Calculated properties

one-shot HSE06 on r²SCAN+rVV10 orbitals and geometries run on free-standing (100) slab of polar orthorhombic (Pca21) HfO2 with 6 cation layers, bulk P along [001], NH3 surface density of 1 per 25 Å² on each of the two faces (remark: not checked against measurements) finished: surface energy (mean of both faces, relative to the crystal and free NH3 at 0 K) = 0.9 J/m², energy relative to the bulk monoclinic (P21/c) phase and free NH3 at 0 K = 304.5 meV per cation, energy of the crystal that it was cut from relative to the bulk monoclinic (P21/c) phase = 71.9 meV per cation, energy change from the bare film (per NH3 taken up, negative if favorable) = -1.019 eV
LDA on r²SCAN+rVV10 geometries run on freestanding (010)-oriented monoclinic ZrO2 (P21/c) thin film with a thickness of 6 cation layers, biaxially strained by -3%, no adsorbates (remark: not checked against measurements) finished: surface energy (mean of both faces, relative to the equally strained crystal) = 1.6 J/m², energy relative to the bulk monoclinic (P21/c) phase without strain = 427.5 meV per cation, energy of the equally strained crystal that it was cut from relative to the bulk monoclinic (P21/c) phase without strain = 15.5 meV per cation, magnitude of the difference between its faces' vacuum levels = 0.00 eV